Within r2SCAN-D4//ωB97X-D3(BJ), the gas-phase dissociation ScCp2H → ScCpH + Cp (remark: not checked against measurements) is found to have a bond dissociation energy at 0 K of 4.38 eV.
the gas-phase dissociation InCp3 → InCp2 + Cp was studied in PBE0-D3(BJ)//ωB97X-D3(BJ) (remark: not checked against measurements), where its bond dissociation energy at 0 K equals 2.02 eV.
Within B2GP-PLYP-D3(BJ)//ωB97X-D3(BJ), the gas-phase dissociation Cu(OH)(iPr-amd) → Cu(iPr-amd) + OH (iPr-amd: N,N'-diisopropylacetamidinato) (remark: not checked against measurements) is found to have a bond dissociation energy at 0 K of 2.61 eV.
the gas-phase dissociation Hf(NMe2)3(OAc) → Hf(NMe2)3 + OAc was studied in ωB97M-V//ωB97X-D3(BJ) (remark: not checked against measurements), where its bond dissociation energy at 0 K equals 6.03 eV.
the dissociation of TeH(NiPr2) into Te(NiPr2) and H in the gas phase was studied in B2GP-PLYP-D3(BJ)//ωB97X-D3(BJ) (remark: not checked against measurements), where its bond dissociation energy at 0 K equals 2.31 eV.